DFT results

Sr2FeN2 (C2/m) | DFT-r2SCAN | nearest neighbours (Fe–N) 1.87 Å | nearest neighbours (Sr–N) 2.49 Å
Ce₃NpZr₂N₆ (cerium neptunium zirconium nitride) (C2/m, #12) | DFT-r2SCAN | nearest neighbours (Zr–N) 2.31 Å | nearest neighbours (Np–N) 2.38 Å | nearest neighbours (Ce–N) 2.49 Å
intermetallic MgZrCuAg (F-43m, #216) | DFT-r2SCAN | nearest neighbours (Mg–Ag) 2.84 Å | nearest neighbours (Mg–Cu) 2.84 Å | nearest neighbours (Zr–Cu) 2.84 Å
CuPdTeO₆ (C2/c, #15) | DFT-r2SCAN | nearest neighbours (Te–O) 1.92 Å | nearest neighbours (Pd–O) 1.97 Å | nearest neighbours (Cu–O) 1.98 Å
Cu₂MoBr₆ (copper molybdenum bromide) (C2/m, #12) | r2SCAN+U+rVV10 | nearest neighbours (Cu–Br) 2.38 Å | nearest neighbours (Mo–Br) 2.61 Å
intermetallic Ba₂Sr₃Al₅Sn (P-6m2, #187) | DFT-r2SCAN | nearest neighbours (Al–Al) 2.72 Å | nearest neighbours (Ba–Al) 3.43 Å | nearest neighbours (Sr–Sn) 3.43 Å | nearest neighbours (Sr–Al) 3.44 Å
Sc4As2SeS (P2/m) | DFT-r2SCAN | nearest neighbours (Sc–As) 2.66 Å | nearest neighbours (Sc–S) 2.71 Å | nearest neighbours (Sc–Se) 2.75 Å
Li₂CuScO₄ (lithium copper scandium oxide) (I-4m2, #119) | DFT-r2SCAN | nearest neighbours (Cu–O) 1.94 Å | nearest neighbours (Li–O) 2.07 Å | nearest neighbours (Sc–O) 2.08 Å
intermetallic Fe₄Co (Fmmm, #69) | DFT-r2SCAN | nearest neighbours (Fe–Co) 2.44 Å | nearest neighbours (Fe–Fe) 2.47 Å
C₁₃H₁₁N₃O₃S (C2, #5) | r2SCAN+rVV10 | nearest neighbours (C–H) 1.08 Å | nearest neighbours (C–O) 1.21 Å | nearest neighbours (C–N) 1.31 Å | nearest neighbours (C–C) 1.35 Å | nearest neighbours (C–S) 1.72 Å
intermetallic InSn₂Bi (R3m, #160) | r2SCAN+rVV10 | nearest neighbours (In–Sn) 3.02 Å | nearest neighbours (Sn–Bi) 3.17 Å
C₂H₇B₇ClIP₂ (P2₁/c, #14) | r2SCAN+rVV10 | nearest neighbours (B–I) 2.19 Å
Ba₂Pd₆SiP (R-3m, #166) | DFT-r2SCAN | nearest neighbours (Pd–P) 2.38 Å | nearest neighbours (Pd–Si) 2.44 Å | nearest neighbours (Ba–Pd) 3.29 Å
intermetallic Y₂PdAl (P4/mmm, #123) | DFT-r2SCAN | nearest neighbours (Y–Al) 3.09 Å | nearest neighbours (Y–Pd) 3.09 Å
Ni2HfGa (P63/mmc) | DFT-r2SCAN | nearest neighbours (Ni–Ga) 2.43 Å | nearest neighbours (Ni–Hf) 2.68 Å
NbVRu₂Sb₂ (niobium vanadium ruthenium antimonide) (Pm, #6) | DFT-r2SCAN | nearest neighbours (Ru–Sb) 2.59 Å | nearest neighbours (V–Ru) 2.59 Å | nearest neighbours (Nb–Ru) 2.64 Å
AcUZrO6 (P-31c) | r2SCAN+U | nearest neighbours (Zr–O) 2.11 Å | nearest neighbours (U–O) 2.15 Å | nearest neighbours (Ac–O) 2.56 Å
NaPbMnCl₆ (sodium lead manganese chloride) (C2, #5) | r2SCAN+U+rVV10 | nearest neighbours (Mn–Cl) 2.31 Å | nearest neighbours (Na–Cl) 2.67 Å | nearest neighbours (Pb–Cl) 2.71 Å
La4Ag3Au (Pmm2) | DFT-r2SCAN | nearest neighbours (Ag–Ag) 3.04 Å | nearest neighbours (Ag–Au) 3.09 Å | nearest neighbours (La–Au) 3.20 Å | nearest neighbours (La–Ag) 3.21 Å
PdRh₅Se₈ (palladium rhodium selenide) (F-43m, #216) | DFT-r2SCAN | nearest neighbours (Rh–Se) 2.40 Å | nearest neighbours (Pd–Se) 2.44 Å
B-type Tm₂Si₂O₇ | DFT-r2SCAN | nearest neighbours (Si–O) 1.60 Å | nearest neighbours (Tm–O) 2.16 Å
Ni2Cu6Au (R-3m) | DFT-r2SCAN | nearest neighbours (Cu–Cu) 2.34 Å | nearest neighbours (Ni–Ni) 2.34 Å | nearest neighbours (Ni–Au) 2.55 Å
Zr₄AuC₂S (P-6m2, #187) | DFT-r2SCAN | nearest neighbours (Zr–C) 2.32 Å | nearest neighbours (Zr–S) 2.67 Å | nearest neighbours (Zr–Au) 2.96 Å
Ti₂NiPdGe₂ (titanium nickel palladium germanide) (Pm, #6) | DFT-r2SCAN | nearest neighbours (Ti–Ni) 2.41 Å | nearest neighbours (Ni–Ge) 2.42 Å | nearest neighbours (Ti–Pd) 2.51 Å | nearest neighbours (Pd–Ge) 2.53 Å
Na₄TlBr₅ (sodium thallium bromide) (Immm, #71) | r2SCAN+rVV10 | nearest neighbours (Na–Br) 2.90 Å | nearest neighbours (Tl–Br) 3.08 Å
CsKWF₆ (cesium potassium tungsten fluoride) (P-31c, #163) | r2SCAN+U | nearest neighbours (W–F) 1.98 Å | nearest neighbours (K–F) 2.65 Å | nearest neighbours (Cs–F) 3.02 Å
RbAgBiBr₆ (rubidium silver bismuth bromide) (C2, #5) | r2SCAN+rVV10 | nearest neighbours (Ag–Br) 2.60 Å | nearest neighbours (Bi–Br) 2.77 Å | nearest neighbours (Rb–Br) 3.36 Å
intermetallic Ti₂MoRh₉ (P4/mmm, #123) | DFT-r2SCAN | nearest neighbours (Ti–Rh) 2.67 Å | nearest neighbours (Mo–Rh) 2.68 Å | nearest neighbours (Rh–Rh) 2.68 Å
intermetallic MgPd₆In₈ (R-3, #148) | DFT-r2SCAN | nearest neighbours (Pd–In) 2.74 Å | nearest neighbours (Mg–Pd) 2.75 Å
intermetallic MnZn₅ (Cm, #8) | DFT-r2SCAN | nearest neighbours (Mn–Zn) 2.67 Å | nearest neighbours (Zn–Zn) 2.69 Å
intermetallic SrMg₂PtZn (I4mm, #107) | DFT-r2SCAN | nearest neighbours (Pt–Zn) 2.53 Å | nearest neighbours (Mg–Pt) 2.69 Å | nearest neighbours (Sr–Pt) 3.34 Å
intermetallic ScHf₂Ga₉ (P4/mmm, #123) | DFT-r2SCAN | nearest neighbours (Ga–Ga) 2.87 Å | nearest neighbours (Hf–Ga) 2.87 Å | nearest neighbours (Sc–Ga) 2.87 Å